PBE+D3(BJ) predicts that Al$_{2}$InGa$_{9}$Se$_{3}$S$_{9}$ [#157] has a cell volume per atom of 22.9 Å³ per atom. MACE-MPA-0 (machine-learned potential) gives AgCu2Al3O6 [C2/m] a cell volume per atom of 10.7 Å³ per atom.